{"formula": "ordered In0.5Ga0.5P0.25As0.25Sb0.5", "sg": "Amm2, no. 38", "case": "lattice parameters set to Al2In2PAsSb2 values", "xc": "MS1", "theoretical band gap [eV]": 0.00}
{"formula": "AgSbF6 (silver hexafluoroantimonate(V))", "sg": "Fm-3m, no. 225", "xc": "DFT-PBEsol", "remark": "without LO-TO splitting", "highest zone-center phonon [cm⁻¹]": 609}
{"formula": "C14H4S12", "sg": "P-1, no. 2", "case": "ε_biax = -3% in the (001) plane, all other strains zero", "xc": "rVV10", "electron effective mass [electron masses]": 2.21}
{"formula": "hexagonal zirconium(II) oxide", "case": "10 GPa", "xc": "hybrid DFT (HSE06)", "theoretical band gap [eV]": 0.00}
{"formula": "Sc3VCo4", "sg": "R-3m, no. 166", "xc": "DFT-PBEsol", "theoretical band gap [eV]": 0.00}
{"formula": "Co2NiPd3", "sg": "P3m1, no. 156", "xc": "EAM (force field)", "remark": "without LO-TO splitting", "highest zone-center phonon [cm⁻¹]": 277}
{"formula": "Y2S3 (yttrium sesquisulfide)", "sg": "Fddd, no. 70", "case": "ε_biax = +2% in the (001) plane, all other strains zero", "xc": "DFT (r2SCAN)", "mean distance to the nearest neighbour [Å]": 2.736, "shortest distance from Y to its first shell of neighbours [Å]": 2.732, "longest distance from Y to its first shell of neighbours [Å]": 2.837}
{"formula": "Al6NP4As", "sg": "P3m1, no. 156", "case": "4 GPa", "xc": "M06-SX", "onset of strong absorption (10 per μm) [eV]": 4.221, "reflectance at 589 nm [%]": 23.03, "refractive index at 589 nm": 2.845, "extinction coefficient at 589 nm": 0.030, "refractive index at 193 nm": 2.338, "extinction coefficient at 193 nm": 3.165}
{"formula": "Ge2Bi2Te5", "sg": "P1, no. 1", "case": "P1 ordered phase, 56% dissimilar pairs", "xc": "DFT (LDA)", "remark": "doubtful: it includes the strain energy of another functional's geometry", "energy relative to the Cm order [meV/atom]": 0.185}
{"formula": "MoCo4Ga3", "sg": "I4/mmm, no. 139", "xc": "DFT-PBEsol", "volume [Å³ per atom]": 11.9}
{"formula": "Y5ScSb6", "sg": "C2/m, no. 12", "xc": "HLE17", "density of states within about 0.4 eV of the Fermi level [states/eV per atom]": 0.125}
{"formula": "GaB2As3", "sg": "Imm2", "xc": "TASK", "theoretical band gap [eV]": 1.06}